Simulation summary

MACE-MPA-0 (machine-learned potential) predicts that NaO (space group Pm-3m) has a structural energy difference relative to the P$\bar{6}$2m form of 371.7 meV per atom.